First-principles data

compound	space group	system	method	theoretical energy gap [eV]
ZnSbAs2	Cm	on the lattice of SnSbAs2	PBEsol+SOC	0.00